PBEsol predicts that a substitutional Fe impurity at the Ta site (site 2 of 2) in triclinic bismuth tantalate (12.5% Fe-doped) (remark: doubtful: the cell isn't fully relaxed) has a net spin moment of the cell of 3 μB and a largest spin moment on one atom of 2.071 μB.

r2SCAN+D3(BJ) gives In substituting for Mo (site 4 of 4) in Mo4S7Te (P3m1) (1 in 12) (remark: doubtful) a net spin moment of the cell of 0.191 μB and a largest spin moment on one atom of 0.040 μB.

r2SCAN+rVV10 gives a substitutional As impurity at the S site (next to 1 Bi and 2 In) in Bi<sub>2</sub>InS<sub>4</sub>I (C2/m) (1 in every 24 substituted) a net spin moment of the cell of 1 μB and a largest spin moment on one atom of 0.290 μB.

r2SCAN gives a substitutional Zn impurity at the Al site in a sheet of aluminum chloride (1 in every 8 substituted) a net spin moment of the cell of 1 μB and a largest spin moment on one atom of 0.094 μB.